{"compound": "amorphous Al2O3 on amorphous In3GaZn2O8", "system": "Ga atom (bonded to 4 O at 1.81 to 1.91 Å; 3.0 Å from the defect's centre; 2.1 Å into the amorphous In3GaZn2O8 from the interface) at an O vacancy (charge +2; 0.6 Å into the amorphous In3GaZn2O8 from the interface) in a stack", "method": "DFT-HSE06", "remark": "one small model of the interface; includes a wider rearrangement of the stack; atoms move off their sites", "net charge on Ga from ground-state IAO population analysis [e]": 1.06}